First-principles data

r²SCAN predicts that Mg2CdZnO4 in R-3m (+3% uniaxial strain along [0001], other dimensions held) has a ΔE vs. the undeformed cell of 8.888 meV per atom and a stress along the uniaxial loading direction (positive for tension) of 9.222 GPa.
HSE03 gives MgPd2Cd in Fm-3m (lattice fixed to that of MgPd2Cu) a computed energy gap of 0.00 eV.